Simulation summary

[r²SCAN+SOC] RbCsNa2SeS in Imm2: mean electron mass = 0.28 electron masses
[r²SCAN] TiSi4C5 in P3m1: mean electron mass = 1.02 electron masses
[GGA-PBEsol] NbPtIn in F-43m: mean electron mass = 0.12 electron masses
[GGA-PBEsol] Sc2InYN4 in P2/m: mean electron mass = 0.26 electron masses
[r²SCAN+D3(BJ)] ordered Ga0.5Al0.5Se in P-6m2: mean electron mass = 0.58 electron masses
[WC] InRhF6 in R-3: mean electron mass = 2.33 electron masses
[BLYP] Rb2BiSbO4 in C2: mean electron mass = 0.98 electron masses
[r²SCAN] Zn2SeTe in Pmn21: mean electron mass = 0.12 electron masses
[r²SCAN] SrPbF6 in R-3: mean electron mass = 0.72 electron masses
[GGA-PBEsol] NaAg2ScCl6 in R3 (remark: doubtful): mean electron mass = 2.55 electron masses
[r²SCAN+D4] CsRb2KI4 in Cmmm: mean electron mass = 0.35 electron masses
[r²SCAN] SnPb3SSe3 in Pmm2 (remark: doubtful): mean electron mass = 0.18 electron masses
[GGA-PBEsol] ScPO4 in P21/c (remark: doubtful): mean electron mass = 1.39 electron masses
[mTASK] GaAl2B2As5 in R3m: mean electron mass = 0.21 electron masses
[GGA-PBEsol] B7N5P2 in I-4m2: mean electron mass = 0.81 electron masses
[HLE16] Be3Cd2Zn2S7 in R3m: mean electron mass = 0.45 electron masses